Computed values

When the reaction Ru(CH2C(CH)CH2)(CO)3* → Ru(CO)3* + CH2C(CH)CH2* on Ru(0001) precovered with 12.6 O per nm² (1.59 nm² cell) is calculated with optB88-vdW//rev-vdW-DF2 (remark: the same calculation in rev-vdW-DF2 missed its lab check on clean surfaces' barriers; the barrier may be too high, as the path starts above the reactants' lowest state), the activation barrier from the adsorbed reactant is 1.11 eV and the reverse activation barrier from the separately adsorbed products is 2.01 eV.
When the reaction Ir(CH2CHCH2)(CO)3* → Ir(CH2CHCH)(CO)3* + H* on Ir(211) precovered with 7.7 O per nm² (1.82 nm² cell) is calculated with rev-vdW-DF2 (remark: this method missed its lab check on clean surfaces' barriers; an adsorbed state may be short-lived; it may split as it lands; a lower path, on which other bonds change too, may exist; the path may rise further; only an estimate, as no saddle converged), the activation barrier from the adsorbed reactant is 0.87 eV.
We ran r2SCAN+rVV10//rev-vdW-DF2 on the elementary step SiI<sub>3</sub>OC(CH<sub>3</sub>)(CHC(CH<sub>3</sub>)(O))* → SiI<sub>3</sub>* + acac* on Ni/Si-terminated NiSi(010), axis setting b < a < c (acac: acetylacetonate) (remark: the same calculation in rev-vdW-DF2 missed its lab check; a lower, chelated state may have been missed; it probably has a faster way to split; only an estimate, as no saddle converged) and found that its activation barrier from the adsorbed reactant is 0.44 eV.
We ran optB88-vdW//rev-vdW-DF2 on BH<sub>2</sub>OC(CH<sub>3</sub>)(CHC(CH<sub>3</sub>)(O))(a) → BHOC(CH<sub>3</sub>)(CHC(CH<sub>3</sub>)(O))(a) + H(a) on rhodium(100) (remark: the same calculation in rev-vdW-DF2 missed its lab check; a lower, chelated state may have been missed) and found that its activation barrier from the adsorbed reactant is 0.40 eV.
We ran rev-vdW-DF2 on the reaction MoCp(CO)2(NO)* → Mo(cyclo[CCHCHCHCH])(CO)2(NO)* + H* on Mo(110) precovered with 6.8 O per nm² (periodic surface cell of 1.75 square nanometres) (remark: this method missed its lab check on clean surfaces' barriers; an adsorbed state may be short-lived; the barrier may be too high, as the path starts above the reactants' lowest state) and found that its activation barrier from the adsorbed reactant is 1.84 eV.
When the reaction cyclo[C(CHCH3)CHCHCHCH]* → cyclo[C(CCH3)CHCHCHCH]* + H* on Co/Si-terminated CoSi2(110) is calculated with optB88-vdW//rev-vdW-DF2 (remark: the same calculation in rev-vdW-DF2 missed its lab check), the activation barrier from the adsorbed reactant is 1.19 eV and the energy of the transition state relative to the gas-phase reactant is -0.96 eV.
When the elementary step RuH<sub>2</sub>(PF<sub>3</sub>)<sub>4</sub>* ⟶ RuH<sub>2</sub>(PF<sub>3</sub>)<sub>3</sub>* + PF<sub>3</sub>* on RuAl(100) (Al termination) precovered with 4.3 C<sub>2</sub>H<sub>5</sub>/nm² (periodic surface cell of 1.61 square nanometres) is calculated with RPBE//rev-vdW-DF2 (remark: an adsorbed state may be short-lived; only a state on top of the layer, and a chemisorbed one may have been missed; the barrier may be too high, as the path starts above the reactants' lowest state; the reactant is unbound in this method, so this means little), the activation barrier from the adsorbed reactant is 3.57 eV.
We ran optB88-vdW//rev-vdW-DF2 on the reaction Al(CH3CH(CH2)CH3)2(acac)* → Al(CH3CH(CH2)CH3)2* + acac* on Al-terminated NiAl(100) (acac: acetylacetonate) (remark: the same calculation in rev-vdW-DF2 missed its lab check; only an estimate, as no saddle converged) and found that its activation barrier from the adsorbed reactant is 1.05 eV and its energy of the transition state relative to the gas-phase reactant is -2.57 eV.
When the reaction MoO2Br2* → MoO2Br* + Br* on Si-terminated tetragonal MoSi2(112) precovered with 16.9 Si per nm² (1.24 nm² cell) is calculated with optB88-vdW//rev-vdW-DF2 (remark: the same calculation in rev-vdW-DF2 missed its lab check on clean surfaces' barriers; the surface itself rearranges; the layer rearranges into a lower form than its reference; the layer has a lower arrangement that the search missed; counts from the reactant's rearranged layer; the top may be too high, as its layer is in a higher form than the reactant's), the activation barrier from the adsorbed reactant is 0.06 eV.